First-principles data

r²SCAN run on InAlCl6 (indium aluminum chloride) (C2, No. 5) (remark: doubtful: it includes the strain energy of another functional's geometry) finished: formation energy = -1.57 eV/atom
SevenNet-0 (machine-learned potential) run on SrPdF5 (Immm) (remark: doubtful: it relaxed to a cell whose proportions differ from the given one's by over 8%) finished: volume per atom = 17.9 Å3/atom
GGA-PBEsol run on Cd3Zn3Se5Te (P3m1) finished: median of the optical transition energies = 4.593 eV
GGA-PBEsol run on Mn4P3 (C2/m), at 12 GPa (remark: doubtful: the cells may be in different spin or electronic states, so their differences needn't come from the stated change) finished: electronic density of states near the Fermi level (within about 0.4 eV) = 0.842 states/eV per atom, spin polarization near the Fermi level = 10.51 %, largest local spin magnetic moment μ_spin = 1.657 μ_B